formula & symmetry & system & theory & calculated bandgap energy [eV] \\
\hline
In5PSb4 & I-4 & at 3 GPa & CAM-B3LYP & 2.80 \\